PdTaF6 (space group C2/m), sheet, 2-layer-thick film | LDA | work function: 6.60 eV
Mg2Cd2TeSe3 (space group C2) | r²SCAN | formation energy: -1.03 eV per atom